r2SCAN meta-GGA predicts that rhombohedral Pd₄Y₃ [R3̄, rhombohedral] has a mean Y Bader volume of 15.0 Å^3 and a mean Pd Bader volume of 24.7 Å^3. r²SCAN+rVV10 predicts that KInSiSe2S [C2/m] has a mean K Bader volume of 22.1 Å^3, a mean In Bader volume of 29.7 Å^3, a mean Si Bader volume of 7.2 Å^3, a mean Se Bader volume of 38.3 Å^3 and a mean S Bader volume of 32.0 Å^3. r2SCAN meta-GGA predicts that La2Pt4Ga3 [Cmce] has a mean La Bader volume of 19.9 Å^3, a mean Pt Bader volume of 22.8 Å^3 and a mean Ga Bader volume of 13.6 Å^3. r2SCAN meta-GGA gives orthorhombic RhTa₂Ti₃ [Cmmm, orthorhombic] a mean Ti Bader volume of 10.8 Å^3, a mean Ta Bader volume of 22.0 Å^3 and a mean Rh Bader volume of 21.7 Å^3.